Simulation summary

r²SCAN+rVV10 predicts that Cs₃Li₂Tl₃Br₁₂ (space group P4̄m2) has a ΔEf of -1.32 eV per atom. QSGW gives BaAlBO₄ (space group P3c1) a calculated Eg of 8.91 eV. DFT-r2SCAN gives AcPaO₄ (space group R3̄m) a ΔEf of -3.94 eV per atom. DFT-HSE06 gives SrTaO₂N (strontium tantalum oxynitride) (space group Ima2) a ΔEf of -2.49 eV per atom. Measurements on LiNH2 (I-4) find a density of 1.178 g/cm³ (tetragonal). DFT-r2SCAN gives alpha-LiNH2 (space group I-4) a density ρ of 1.22 g/cc, a formation energy with respect to competing phases of -83 meV/atom and an E_coh of 3.32 eV per atom. r²SCAN+rVV10 predicts that Ba₂SrBN₃ (space group P4/mmm) has a mean atomic volume of 19.6 Å³ per atom. r²SCAN+rVV10 predicts that LaAuN (space group C2/m) has a ΔEf of -0.95 eV per atom. In experiments on Co3O4 (spinel, Fd-3m), the ordered moment is 3.26 μB (for Co, 4.2 K, Co2+ on tetrahedral A sites). DFT-r2SCAN gives Co₃O₄ (cobalt(II,III) oxide) (space group Pmma) a maximum local magnetic moment of 2.46 μB, a volume magnetization μ0M of 0.00 T and an energy change from FM to the most stable non-FM ordering of -20 meV per magnetic atom.